Simulation summary

We ran BEEF-vdW on TaTiCo₃Ru₃ in Pm, no. 6 (remark: doubtful: it includes the strain energy of another functional's geometry) and found that its formation enthalpy is -0.14 eV/atom.